First-principles data

According to HSE06+D3, tungsten telluride in R3m, no. 160 has a high-frequency dielectric constant ε∞ of 15.29, a frequency of the lowest-lying optic mode at the zone centre of 134 cm-1 and a max. Gamma-point phonon frequency (incl. LO/TO splitting) of 263 cm-1.
According to DFT-r2SCAN, YbMo6S8 in R-3 has a bulk modulus K of 76 GPa.
At the Boltzmann equation in PET-OMat, on a structure that the potential relaxed and DFT didn't, with V's mass set to 200 level, VCa3O4 in Pm-3m, no. 221 (temperature: 300, mass of: V, mass: 200.0) shows an average lattice thermal conductivity at room temperature from the Boltzmann transport equation (machine-learned potential, mass of one element changed) of 5.86 W/mK, a κL along the highest-κL direction with one element's mass modified (BTE, MLIP, 300 K) of 5.86 W/mK, a Boltzmann-transport lattice thermal conductivity κl along the poorest-conducting direction at room temperature from a machine-learned force field after mass substitution on one element of 5.86 W/mK, a κ_lat anisotropy (max/min) at room temperature from the phonon BTE using an ML potential, with mass substitution on one element of 1.00, an average isotopically pure lattice thermal conductivity at room temperature (BTE, machine-learning potential, atomic mass of one element changed) of 5.90 W/mK and an average fractional linewidth Γ/ω at room temperature from the ML-potential phonon BTE with a fictitious mass for one atomic species of 4.12 %.
According to vdW-DF-cx, La2GeTe7 in Cmm2, no. 35 has a calculated Eg of 0.00 eV.
According to r2SCAN+rVV10, InHgPSe in R3m, no. 160 has a mean atomic volume of 27.0 Å³/atom.
According to DFT-r2SCAN, Be4W3C5 in P-6m2, no. 187 has a daylight transmittance at a film thickness of 10 nm of 35 %, a −ε1/ε2 at 633 nm of 0.00, an optical reflectance for 633 nm light of 40 % and a reflectance contrast between polarisations at 633 nm of 6 points.
According to r2SCAN+rVV10, ZnNO2F3 in P6_3/m, no. 176 has a formation enthalpy of -1.34 eV atom⁻¹.
According to DFT-HSE06, Sn27O52 in P2/m, no. 10 has a calculated Eg of 1.09 eV.
At the DFT (LDA) level, the (0 0 1) facet of ZnTi6Mg2 in I4/mmm, no. 139 shows a γ_surf of 1.46 J/m^2.
According to Boltzmann equation in r2SCAN+rVV10, ZnIn2SnP4 in I-4 (temperature: 300) has an average lattice thermal conductivity at room temperature (r2SCAN+rVV10) of 40.3 W/mK, a 300 K lattice thermal conductivity (LTC) in the lowest-κ direction from r2SCAN Boltzmann transport calculations of 38.30 W/mK, a ratio of largest to smallest principal lattice thermal conductivity at room temperature from the phonon Boltzmann equation at the r²SCAN level of 1.08, an average phonon broadening relative to mode frequency at room temperature from the BTE with the r2SCAN functional of 0.33 % and a r2SCAN BTE coherent share of κ_lat at room temperature of 0.14 %.
At the DFT-r2SCAN level, strontium gallate in Pmmn, no. 59 shows a Fröhlich electron–LO-phonon coupling constant α for the conduction band of 1.72, an Eb of the large electron polaron of 120.3 meV, an electron large-polaron effective mass of 0.498 m_0, a Fröhlich coupling constant for holes of 4.85, a binding energy of the large hole polaron of 355.4 meV and an average energy of the polar LO modes of 68 meV.
At the HSE06+D3 level, As4S5 in P21/m shows a calculated Eg of 2.37 eV.
At the r2SCANh level, ordered ZnI2.5Cl0.5 in C2, no. 5 (remark: without LO-TO splitting) shows a highest-frequency Γ mode without LO–TO splitting of 271 cm-1.
According to DFT-r2SCAN, Ca2Zr7O16 in P-1 has a bulk modulus K of 149 GPa.
At the B3LYP, of the electrons alone, at long wavelengths level, CaGe3Se4 in P1, no. 1 shows a birefringence of 0.304 and a n of 3.016.
According to DFT-r2SCAN, NbTa2Ti4Al3O20 in Cm, no. 8 has a crystallographic density Dx of 5.59 g cm⁻³, an energy relative to the most stable decomposition products of 29 meV/atom and a cohesive energy of 6.83 eV atom⁻¹.
At the DFT-r2SCAN level, Sr2Cs2SbAsO6 in P2_1, no. 4 shows a mean atomic volume of 23.2 Å³/atom.
According to DFT-r2SCAN, the (1 1 0) facet of GaMg2AgS4 in I-42m, no. 121 has a γ_surf of 0.59 J/m^2.
At the DFT-r2SCAN level, Zn3Be4B12 in Pm-3n, no. 223 shows a bulk modulus K of 131 GPa.
At the r2SCANh level, Sc2WO6 in P2/c shows a calculated min. direct gap of 4.51 eV and a crystallographic density Dx of 6.31 g cm⁻³.
According to DFT-HSE06, fergusonite yttrium niobate in C2/c, no. 15 has a calculated min. direct gap of 5.45 eV, a calculated band gap with SOC of 5.28 eV, a crystallographic density Dx of 5.56 g cm⁻³ and an energy relative to the most stable decomposition products of -99 meV/atom. Experiment gives it an optical gap of 4.3 eV (luminescence excitation spectrum), a band gap of 4.1 eV and a density of 5.57 g/cm³ (β-fergusonite, calculated from cell).
At the r2SCAN's bands fitted to HSE06's (with spin-orbit coupling) level, ZnSiSb2 in I-42d, no. 122 (temperature: 600, bands: hse06, carriers: holes, doping: 19) shows an electronic band gap used (HSE06 hybrid functional, spin-orbit effects included) of 0.99 eV.
According to DFT-r2SCAN, the (1 0 1) facet of ordered Cd0.5Zn0.5GeP2 in I-4, no. 82 has a γ_surf of 0.79 J/m^2.
At the DFT-r2SCAN level, Sr2InO4H3 in R3m, no. 160 shows a formation enthalpy of -1.84 eV atom⁻¹.
According to DFT-r2SCAN, Be2Pt2Mg in P4/mbm, no. 127 has a net magnetization of 0.00 μ_B/atom.
According to DFT-r2SCAN, Sc3Mg3Na3TeSe8 in Cm, no. 8 has a crystallographic density Dx of 3.87 g cm⁻³, an energy relative to the most stable decomposition products of 31 meV/atom and a cohesive energy of 4.03 eV atom⁻¹.
According to DFT-r2SCAN, the (221) surface of LiInPb2 in P4/mmm has a γ_surf of 0.39 J/m^2.
According to DFT-r2SCAN, InMo3Se4 in P-1 has a formation enthalpy of -0.56 eV atom⁻¹.
At the DFT-r2SCAN level, LiCuBe4 in F-43m shows a modulus of rigidity of 120 GPa and a Young's modulus E of 261 GPa.
At the HSE06+D3 level, BiAl3In2Sb4 in R3m, no. 160 shows a calculated min. direct gap of 1.07 eV, a crystallographic density Dx of 5.46 g cm⁻³ and an energy relative to the most stable decomposition products of 43 meV/atom.
At the DFT-r2SCAN level, Ta2Mo4C3N3 in Cm shows a bulk modulus K of 360 GPa.
At the DFT-HSE06 level, CsRbHfWB2O9 in P21 shows a calculated Eg of 5.68 eV.